DFT-r2SCAN gives Ru-site Hf in amorphous Ru50Zr50 (mean over sites) (remark: not checked against measurements; a learned potential made the glass; some hops differ from the host atom's; sites were chosen for an easy hop of the host's atom) a binding energy to a neighbouring Ru vacancy (positive if they attract) of -0.34 eV.
RPBE on r²SCAN geometries predicts that Ru-site Zr in amorphous Ru80P20 (mean over sites) (remark: not checked against measurements; a learned potential made the glass; only 2 sites gave a value; sites were chosen for an easy hop of the host's atom) has a binding energy to a neighbouring Ru vacancy (positive if they attract) of 0.26 eV.
DFT-r2SCAN predicts that Ru-site In in amorphous Ru72B28 (mean over sites) (remark: not checked against measurements; a learned potential made the glass; some hops differ from the host atom's; sites were chosen for an easy hop of the host's atom) has a binding energy to a neighbouring Ru vacancy (positive if they attract) of 0.56 eV.
RPBE on r²SCAN geometries gives Ru-site Be in amorphous Ru72B28 (mean over sites) (remark: not checked against measurements; a learned potential made the glass; sites were chosen for an easy hop of the host's atom) a binding energy to a neighbouring Ru vacancy (positive if they attract) of -0.20 eV and a barrier to hop into a neighbouring Ru vacancy of 0.47 eV.
RPBE on r²SCAN geometries predicts that Ru-site Au in amorphous Ru80P20 (mean over sites) (remark: not checked against measurements; a learned potential made the glass; sites were chosen for an easy hop of the host's atom) has a binding energy to a neighbouring Ru vacancy (positive if they attract) of 0.42 eV and a barrier to hop into a neighbouring Ru vacancy of 0.57 eV.
RPBE on r²SCAN geometries gives Ru-site B in amorphous Ru50Zr50 (mean over sites) (remark: not checked against measurements; a learned potential made the glass; only 1 site gave a value; sites were chosen for an easy hop of the host's atom) a binding energy to a neighbouring Ru vacancy (positive if they attract) of -0.38 eV.